With r²SCAN, we obtain for TaAsSe (Immm) (same cell size and shape as TaAsTe) a density of states within about 0.2 eV of the Fermi level of 0.436 states/eV per atom.

With HSE06, we obtain for Zn3GeO (Pm-3m) a density of states within about 0.2 eV of the Fermi level of 0.220 states/eV per atom, an elastic constant C11 of 117.3 GPa, an elastic constant C12 of 83.80 GPa and an elastic constant C44 of -3.49 GPa.

Calculations on Cu2NbTi3 (P4/mmm) (+2.4% biaxial strain parallel to (100)) with WC+SOC yield a density of states within about 0.2 eV of the Fermi level of 1.427 states/eV per atom.

With PBEsol, we obtain for NiPdScZn (F-43m) a density of states within about 0.2 eV of the Fermi level of 0.661 states/eV per atom, a mean Fermi velocity of 5.067 10⁵ m/s, an elastic constant C11 of 135.9 GPa, an elastic constant C12 of 140.0 GPa and an elastic constant C44 of 60.75 GPa.